DFT results

Compound	Space group	Theory	Result
GeB4O7	Pmn21	r2SCAN	gap slope with pressure -1.2 meV/GPa; calculated gap slope with log volume 0.17 eV; calculated least direct gap slope with log volume -1.23 eV; hydrostatic bulk modulus 139 GPa
MnCu3	I4/mmm	r2SCAN	volume 12.2 Å³/atom
V3OF11	P21	r2SCAN+U+rVV10	electrons per atom (filled shells, V 3d) 2.7; band centre from the valence band top (filled shells, V 3d) -4.00 eV; electrons per atom (filled shells, O 2p) 4.5; band centre from the valence band top (filled shells, O 2p) -3.14 eV; electrons per atom (filled shells, F 2p) 5.5; band centre from the valence band top (filled shells, F 2p) -3.67 eV
Ba6P3S	P21/c	HSE06	calculated band gap 0.00 eV
Ti4V2Sn3C3	C2/c	r2SCAN	nearest neighbours (V–C) 2.07 Å; nearest neighbours (Ti–C) 2.12 Å; nearest neighbours (Ti–Sn) 2.92 Å
EuSn2P2	R-3m	r2SCAN+rVV10	sizes of spin moments (with spin-orbit coupling, Eu) 6.76 μB; net spin moment (with spin-orbit coupling) 6.99 μB per formula unit
KBiCd2F8	Pmmm	r2SCAN	energy above hull 60 meV/atom; cohesive energy 3.61 eV/atom; density 5.91 g/cm³; formation energy with spin-orbit coupling -2.533 eV/atom
NiAuSe4	P2/m	r2SCAN	field gradient Vzz (Ni) -1.12 ×10²¹ V/m²; field gradient's asymmetry (Ni) 0.85; quadrupole coupling size (Ni) 4.39 MHz; highest NQR line (Ni) 2.45 MHz
Ba2CaBi2CuF14	C2/c	r2SCAN+U	field gradient Vzz (Ba) -8.19 ×10²¹ V/m²; field gradient's asymmetry (Ba) 0.19; quadrupole coupling size (Ba) 46.7 MHz; highest NQR line (Ba) 23.5 MHz; field gradient Vzz (Ca) -2.62 ×10²¹ V/m²; field gradient's asymmetry (Ca) 0.37
YS2 (yttrium disulfide)	P21/c	r2SCAN	bulk modulus 85 GPa
C15H15Hf	P63/m	r2SCAN+rVV10	effective density of valence states at 300 K 1.5e+21 per cm³; distance to the next valence band of its spin 0.00 eV; distance to the valence top of the other spin 0.92 eV
NiCuZn2	Fm-3m	r2SCAN	reflectance (450 nm) 51 %; reflectance (550 nm) 43 %; reflectance (633 nm) 67 %; reflectance (650 nm) 69 %